{"compound": "Ti(CH3C(CH2)CH3)Br3 adsorbed on Al-terminated γ-TiAl(110)", "method": "RPBE//rev-vdW-DF2", "remark": "the same calculation in rev-vdW-DF2 missed its lab check; some starts fell apart, so it may be short-lived", "formation energy (against Ti(s), HBr(g), CH4(g) and H2(g)) [eV]": -0.31}
{"compound": "W((CH3)3CN) adsorbed on Si-terminated tetragonal WSi2(112)", "method": "rev-vdW-DF2", "remark": "this method missed its lab check", "formation energy (against W(s), CH4(g), NH3(g) and H2(g)) [eV]": 2.31}
{"compound": "CCHCHCC adsorbed on Ru(0001)", "method": "rev-vdW-DF2", "remark": "this method missed its lab check", "formation energy (against CH4(g) and H2(g)) [eV]": 5.09}
{"compound": "O vacancy occupied by two H in amorphous InGaZnO4", "system": "mean over sites, Fermi level at the conduction band minimum, against ½O2 and ½H2", "method": "HISS", "remark": "a learned potential made the glass; not checked against measurements", "formation energy (charge +2) [eV]": 3.61}
{"compound": "HCO adsorbed on the Mo(110) surface precovered with 1.7 × 10^14 (CH3)3CN/cm²", "system": "1.75 nm² surface supercell", "method": "rev-vdW-DF2", "remark": "this method missed its lab check on clean surfaces", "formation energy (against CH4(g), H2O(g) and H2(g)) [eV]": 0.11}
{"compound": "self-trapped holes (a peroxide at charge +2) in amorphous In-Zn oxide (In:Zn = 5:1)", "system": "on atoms within a few Å of an O site at the top of the valence band, originally bonded to Zn at 1.90 Å, In at 2.09 Å, In at 2.22 Å, Fermi level at the conduction band minimum, against the perfect film", "method": "HISS", "remark": "a learned potential made the glass; not checked against measurements, and a related check on crystals missed; one site in one model", "formation energy (charge +2) [eV]": 2.87}
{"compound": "F on O's site in amorphous Ga-Zn oxide (Ga:Zn = 1:1)", "system": "at an O site originally bonded to Ga at 1.83 Å, Ga at 1.88 Å, Zn at 1.99 Å, Fermi level at the conduction band minimum, against ½F2 and ½O2", "method": "DFT-r2SCAN", "remark": "a learned potential made the glass; not checked against measurements; one site in one model", "formation energy (charge +1) [eV]": 0.01}
{"compound": "Si on C's site near the interface of SiO2 on the polar faces of 4H-SiC", "system": "1.1 Å into the 4H-SiC from interface 1, the Si face, (0001), of 4H-SiC against SiO2, at a site bonded to 4 Si, Fermi level at the VBM of 4H-SiC, against Si and graphite", "method": "DFT-HSE06", "remark": "one site in one model; not checked against measurements", "formation energy (charge +2) [eV]": 3.20, "formation energy (charge +1) [eV]": 3.04, "formation energy (charge 0) [eV]": 3.19}
{"compound": "Al(N(CH3)2)Br on the Al-terminated Al3Ta(110) surface", "method": "r2SCAN+rVV10//rev-vdW-DF2", "remark": "the same calculation in rev-vdW-DF2 missed its lab check", "formation energy (against Al(s), HBr(g), CH4(g), NH3(g) and H2(g)) [eV]": -1.12}
{"compound": "O_i in a-In-Ga-Zn-O (In:Ga:Zn = 1:3:2)", "system": "mean across sites, E_F at CBM, reservoir ½O2", "method": "DD-PBE0", "remark": "a learned potential made the glass; not checked against measurements, and a related check on crystals missed", "formation energy (charge 0) [eV]": 1.01, "formation energy (charge -2) [eV]": -2.52}
{"compound": "CNC(CH3)NC/CoSi(100) with mixed Co/Si termination", "method": "optB88-vdW//rev-vdW-DF2", "remark": "the same calculation in rev-vdW-DF2 missed its lab check", "formation energy (against CH4(g), NH3(g) and H2(g)) [eV]": 6.08}
{"compound": "COH on Si-terminated TaSi2(10-12)", "method": "rev-vdW-DF2", "remark": "this method missed its lab check", "formation energy (against CH4(g), H2O(g) and H2(g)) [eV]": 1.73}